DFT results

Task: estimate the EAM (force field) result for Zr2Pt12CuAg (I4/mmm, tetragonal).
Answer: shear sound speed (polycrystalline) 1.373 km/s and elastic Debye temperature θ_D 184.7 K

Task: estimate the MACE-MPA-0 (machine-learned potential) result for ordered Mg1.5Zn0.25Cd0.25IrSi (Cm, monoclinic).
Answer: shear sound speed (polycrystalline) 2.823 km/s and elastic Debye temperature θ_D 367.8 K

Q: What does SG4 give for Cs2InBr3Cl2 (Cm, monoclinic)?
A: The shear sound speed (polycrystalline) is 0.842 km/s and the elastic Debye temperature θ_D is 82.02 K.

Task: estimate the PET-OMat-S (machine-learned potential) result for Hf2TaW3Sn2 (Cm, monoclinic).
Answer: shear sound speed (polycrystalline) 1.982 km/s and elastic Debye temperature θ_D 247.3 K

Task: estimate the SevenNet-0 (machine-learned potential) result for Li2MgSnSe2S2 (Pc).
Answer: shear sound speed (polycrystalline) 1.988 km/s and elastic Debye temperature θ_D 227.9 K

Q: What does PET-MAD-S 1.6 (machine-learned potential) give for ordered LaRu2Al0.5In1.5B (I4mm, tetragonal)?
A: The shear sound speed (polycrystalline) is 2.889 km/s and the elastic Debye temperature θ_D is 364.1 K.

Q: What does SevenNet-l3i5 (machine-learned potential) give for ordered Mg0.25Zn0.75Se0.25S0.25Te0.5 (C2, monoclinic)?
A: The shear sound speed (polycrystalline) is 2.064 km/s and the elastic Debye temperature θ_D is 231.0 K.

Task: estimate the hybrid DFT (HSE06) result for MgLuScB6 (P-6m2, hexagonal).
Answer: shear sound speed (polycrystalline) 5.714 km/s and elastic Debye temperature θ_D 857.0 K

Task: estimate the PET-MAD-S 1.6 (machine-learned potential) result for ordered FrZn0.5Cd0.5Sb0.75As0.25 (Imm2, orthorhombic).
Answer: shear sound speed (polycrystalline) 1.400 km/s and elastic Debye temperature θ_D 137.4 K

Task: estimate the SevenNet-0 (machine-learned potential) result for YMn3AlGa3O12 (R-3, rhombohedral) (remark: not the ground state).
Answer: shear sound speed (polycrystalline) 3.991 km/s and elastic Debye temperature θ_D 612.1 K

Task: estimate the DFT-PBEsol result for ordered LiTa2.5Nb0.5O8 (Pc, monoclinic).
Answer: shear sound speed (polycrystalline) 2.907 km/s and elastic Debye temperature θ_D 427.5 K

Task: estimate the DFT-PBEsol result for ordered Sr2Al0.5Ga2.5 (Amm2, orthorhombic).
Answer: shear sound speed (polycrystalline) 2.459 km/s and elastic Debye temperature θ_D 268.9 K

Q: What does DFT-PBEsol give for BeCdSe2 (Pna2_1, orthorhombic)?
A: The shear sound speed (polycrystalline) is 2.301 km/s and the elastic Debye temperature θ_D is 274.6 K.

Task: estimate the PET-OMat-S (machine-learned potential) result for LaY3Zn3Ga (R3m, rhombohedral).
Answer: shear sound speed (polycrystalline) 2.255 km/s and elastic Debye temperature θ_D 259.3 K

Task: estimate the PET-OMAD-S (machine-learned potential) result for ordered Sc6IrTe1.5Se0.5 (P-6, hexagonal).
Answer: shear sound speed (polycrystalline) 2.440 km/s and elastic Debye temperature θ_D 294.5 K

Q: What does DFT-PBEsol give for FeCo8Ni3 (P-31m, trigonal)?
A: The shear sound speed (polycrystalline) is 3.461 km/s and the elastic Debye temperature θ_D is 525.8 K.